Y2W3O12 [R-3c]; DFT (r2SCAN); mean atomic volume 22 A^3/atom
CaCu2SnSe4 [I-4], (213) facet; DFT (r2SCAN) (remark: may be polar); surface energy σ 0.4 J/m²
CuMg(OH)4 [P21/c]; r2SCAN+U+rVV10; maximum on-site magnetic moment 0.71 μB; magnetic polarization J 0.00 T; energy by which FM order is favored over the best competing order -17 meV per magnetic atom
BaSr4Te5 [I4/mmm]; r2SCAN+rVV10; ρ 4.87 g/cm^3; E_compound − E_competing phases 13 meV per atom; atomisation energy per atom 4.29 eV atom⁻¹
Na2MoTe4O12 [C2/c]; DFT (r2SCAN); ΔEf -1.5 eV atom⁻¹
Ca7SnGe12O32 [Cm], gap: HSE06, wavelength: 589, thickness: 500; an independent-particle absorption spectrum (r2SCAN, shifted to HSE06's gap); calculated offset of the absorption edge above Eg 0.28 eV; n(589 nm) 1.91; optical anisotropy Δn (589 nm) 0.033
HgCd2TeSe2 [Cmc21]; r2SCAN+rVV10; ρ 6.46 g/cm^3; E_compound − E_competing phases 35 meV per atom; atomisation energy per atom 2.39 eV atom⁻¹
YHfN2 [P4/mmm]; DFT (r2SCAN); ΔEf -1.9 eV atom⁻¹
Hf2Nb3Sn2C4 [P-3m1], (0001) facet; DFT (r2SCAN); surface energy σ 0.2 J/m²
NaMgAl6Te10 [P1], (1-11) facet; r2SCAN+rVV10 (remark: may be polar); surface energy σ 0.4 J/m²
Ba5LaTh25P32 [P2/m]; DFT-PBEsol; calculated E_gap 0.0 eV
InGa5(OH)6F12 [P-3]; DFT (r2SCAN); mean atomic volume 10 A^3/atom
Li4Pt21Cu14 [C2/m], (001) facet; DFT (r2SCAN); surface energy σ 0.9 J/m²
wurtzite-stannite Cu2HgSiS4; hybrid DFT (HSE06); calculated minimum vertical gap between the valence and conduction bands 1.69 eV; calculated electronic band gap Eg with SOC included 1.69 eV; ρ 5.14 g/cm^3; E_compound − E_competing phases -30 meV per atom; vs observed: density = 5.218 g/cm³ (wurtz-stannite, 300 K, X-ray)
Ti10Si3B17 [Cmcm]; DFT (r2SCAN); shear modulus G 225 GPa; tensile modulus 510 GPa
Co2Al2Ge [P3m1]; DFT (r2SCAN); mean atomic volume 13 A^3/atom
BaAgAl4Si2 [R-3m], (0001) facet; DFT (r2SCAN); work function Φ 1.7 eV
fcc Ir [Fm-3m]; DFT (r2SCAN); net magnetic moment μ 0.0 μB per atom
Zr5Sb3N [P6_3/mcm]; DFT (r2SCAN); ρ 7.82 g/cm^3; E_compound − E_competing phases 30 meV per atom; atomisation energy per atom 5.59 eV atom⁻¹; total density of states (TDOS) at EF 0.63 per eV per atom
defect pyrochlore CsTaTeO6 [Imma]; hybrid DFT (HSE06); calculated minimum vertical gap between the valence and conduction bands 4.57 eV
KSc2AsS2 [P6_3/mmc], (10-12) facet; r2SCAN+rVV10; surface energy σ 0.8 J/m²
Li2ZnTi3O8 [P2_13]; DFT-PBEsol; shear modulus G 63 GPa; tensile modulus 162 GPa
MgMo3 [P4/nmm]; DFT (r2SCAN); ΔEf 0.2 eV atom⁻¹
Rh3Pd5Zn6Te [Pmm2]; DFT (r2SCAN); ρ 10.14 g/cm^3; atomisation energy per atom 3.67 eV atom⁻¹; total density of states (TDOS) at EF 0.262 per eV per atom